Calculated properties

crystal; space group; functional; density of states within about 0.4 eV of the Fermi level [states/eV per atom]
MoWTa₂Se₈; P6̄m2, No. 187; r2SCAN+rVV10; 0.348